Simulation summary

Ga3Al3Sb2PAs3 in Cm
functional: vdW-DF2
GaAlPAs–GaAlSbAs mixing energy (R3m endmembers as reference): 3.964 meV/atom